According to PET-OMAD-S (machine-learned potential), MgPtNiIn in F-43m (+2% uniaxial strain along [111]) has an energy relative to the unstrained cell of 3.307 meV/atom and a uniaxial stress, positive in tension of 3.328 GPa.
According to r2SCAN meta-GGA, Cd2S2Te3Zn3 in R3m, no. 160 (under biaxial strain of -2% in the (0001) plane) has an energy relative to the unstrained cell of 7.320 meV/atom and a mean in-plane stress, positive in tension of -2.069 GPa.
At the r²SCAN+rVV10 level, Bi4SiTe7 in P-3m1, no. 164 (under biaxial strain of -1.5% in the (0001) plane) shows an energy relative to the unstrained cell of 3.511 meV/atom and a mean in-plane stress, positive in tension of -1.139 GPa.
According to r2SCAN meta-GGA, CaMgRb2Sb2 in P-4m2, no. 115 (+1% strain applied along the [001] axis) has an energy relative to the unstrained cell of 0.279 meV/atom and a uniaxial stress, positive in tension of 0.252 GPa.
According to PET-OMat-S (machine-learned potential), Ga2Se4Zn in Fd-3m, no. 227 (-3% strain applied along the [110] axis) has an energy relative to the unstrained cell of 4.328 meV/atom and a uniaxial stress, positive in tension of -2.073 GPa.
At the DFT (PBEsol) level, Co4CuTa in F-43m, no. 216 (+4.5% biaxial strain in (001), no Poisson relaxation) shows an energy relative to the unstrained cell of 69.26 meV/atom and a mean in-plane stress, positive in tension of 18.44 GPa.
According to optPBE-vdW, HfSe10Zr in Amm2, no. 38 (under biaxial strain of -1.2% in the (001) plane) has an energy relative to the unstrained cell of 2.944 meV/atom and a mean in-plane stress, positive in tension of -1.419 GPa.
According to MACE-MPA-0 (machine-learned potential), Cr7Ga3 in C2/m, no. 12 (+4.5% [010] uniaxial strain, lateral dimensions fixed) has an energy relative to the unstrained cell of 16.50 meV/atom and a uniaxial stress, positive in tension of 8.665 GPa.